[DFT (LDA)] KRbMg₃GeP₄ (P2) (remark: doubtful: it includes the strain energy of another functional's geometry): excess enthalpy over a mechanical mixture of C222 Rb₂Mg₃GeP₄ and C222 K₂Mg₃GeP₄ = 0.662 meV atom⁻¹